Calculated properties

PW91 run on hcp ruthenium finished: softest optical mode frequency at q = 0 (negative if unstable) = 189.4 1/cm
LDA run on trigonal AlInPAs in P3m1 finished: softest optical mode frequency at q = 0 (negative if unstable) = 59.90 1/cm
PET-OMat-S (machine-learned potential) run on tetragonal TaW2Nb in P4mm finished: softest optical mode frequency at q = 0 (negative if unstable) = 111.9 1/cm
MACE-MPA-0 (machine-learned potential) run on trigonal Cd3SSeTe in P3m1 finished: softest optical mode frequency at q = 0 (negative if unstable) = 29.87 1/cm
SevenNet-0 (machine-learned potential) run on tetragonal lanthanum niobate (LaNbO4) in P-4m2, on the lattice of YNbO4 (remark: doubtful) finished: softest optical mode frequency at q = 0 (negative if unstable) = -75.35 1/cm
PBE+D3(BJ) run on 1T-platinum diselenide in P-3m1, at 2 GPa finished: softest optical mode frequency at q = 0 (negative if unstable) = 162.1 1/cm
GGA-PBE run on NbRu in P4/mmm finished: softest optical mode frequency at q = 0 (negative if unstable) = 126.7 1/cm
MACE-MPA-0 (machine-learned potential) run on rhombohedral PdCo2Ru2Si10 in R3m finished: softest optical mode frequency at q = 0 (negative if unstable) = 44.89 1/cm
GGA-PBEsol run on hexagonal diamond tin in P63/mmc finished: softest optical mode frequency at q = 0 (negative if unstable) = 29.95 1/cm
GGA-PBE run on trigonal AlGa2As3 in P3m1 finished: softest optical mode frequency at q = 0 (negative if unstable) = 55.29 1/cm
SevenNet-l3i5 (machine-learned potential) run on monoclinic GaAlScN3 in Cm finished: softest optical mode frequency at q = 0 (negative if unstable) = 128.3 1/cm
SevenNet-l3i5 (machine-learned potential) run on KLaTiO4 in I4mm finished: softest optical mode frequency at q = 0 (negative if unstable) = -55.43 1/cm
PET-OMAD-S (machine-learned potential) run on TaVWC2 in R3m finished: softest optical mode frequency at q = 0 (negative if unstable) = 79.33 1/cm
PBE+D3(BJ) run on B1 cesium iodide, +1.5% biaxial strain in the (001) plane finished: softest optical mode frequency at q = 0 (negative if unstable) = 57.26 1/cm
PET-MAD-S 1.6 (machine-learned potential) run on rhombohedral V3Ta4C7 in R-3m finished: softest optical mode frequency at q = 0 (negative if unstable) = 61.66 1/cm
GGA-PBEsol run on α-beryllium sulfate, -2% uniaxial strain along [110] finished: softest optical mode frequency at q = 0 (negative if unstable) = 172.4 1/cm, ⟨ε_∞⟩ = 2.439, mean long-wavelength refractive index = 1.562
PBE+D3 run on trigonal GaCaLiAs2 in P3m1, -1.2% biaxial strain in the (0001) plane finished: softest optical mode frequency at q = 0 (negative if unstable) = 81.27 1/cm
revPBE run on wurtzite copper(I) chloride in P63mc finished: softest optical mode frequency at q = 0 (negative if unstable) = 29.82 1/cm
PET-OMat-S (machine-learned potential) run on hexagonal gallium nitride finished: softest optical mode frequency at q = 0 (negative if unstable) = 146.2 1/cm
GGA-PBE run on hafnium disulfide (HfS2), 2D sheet, on the lattice of PtS2 finished: softest optical mode frequency at q = 0 (negative if unstable) = 146.3 1/cm
GGA-PBEsol run on rhombohedral LaLiO2 in R-3m finished: softest optical mode frequency at q = 0 (negative if unstable) = -110.6 1/cm
GGA-PBE run on rhombohedral ZnMgO2 in R3m finished: softest optical mode frequency at q = 0 (negative if unstable) = 132.1 1/cm
GGA-PBEsol run on chalcopyrite silver gallium selenide finished: softest optical mode frequency at q = 0 (negative if unstable) = 24.65 1/cm
GGA-PBE run on gallium telluride (GaTe), 2D sheet finished: softest optical mode frequency at q = 0 (negative if unstable) = 43.28 1/cm
PET-OMat-S (machine-learned potential) run on rhombohedral SnCaS3 in R3m finished: softest optical mode frequency at q = 0 (negative if unstable) = 55.21 1/cm
GGA-PBE run on rhombohedral Li6SbBi in R-3m finished: softest optical mode frequency at q = 0 (negative if unstable) = 55.59 1/cm
GGA-PBEsol run on alpha-quartz SiO2 in P3221, +2.25% uniaxial strain along [0001] finished: softest optical mode frequency at q = 0 (negative if unstable) = 112.0 1/cm, ⟨ε_∞⟩ = 2.454; vs experimental value: unstrained SiO2 (α-quartz, P3121): electronic permittivity = 2.4
r²SCAN run on Al2SeS, 2D sheet, on the lattice of Ga2SeS finished: softest optical mode frequency at q = 0 (negative if unstable) = 77.23 1/cm
PET-MAD-S 1.6 (machine-learned potential) run on rhombohedral Ag4AsCl in R-3m finished: softest optical mode frequency at q = 0 (negative if unstable) = -27.49 1/cm
GGA-PBEsol run on CaPbF4 in R-3m, -1% biaxial strain in the (0001) plane finished: softest optical mode frequency at q = 0 (negative if unstable) = 88.89 1/cm, ⟨ε_∞⟩ = 2.906, mean long-wavelength refractive index = 1.705, n_e − n_o = -0.012
PET-OMat-S (machine-learned potential) run on orthorhombic MoTiN in Cmmm finished: softest optical mode frequency at q = 0 (negative if unstable) = -79.96 1/cm
GGA-PBEsol run on Ba2YNbO6 in Fm-3m finished: softest optical mode frequency at q = 0 (negative if unstable) = -103.2 1/cm